Calculated properties

Task: estimate the r2SCAN, harmonic result for Hg1 Mg2 Se5 Zn2 (I-4m2) (element: Hg).
Answer: one-dimensional root-mean-square displacement of mercury at 298 K from r2SCAN 0.188 angstrom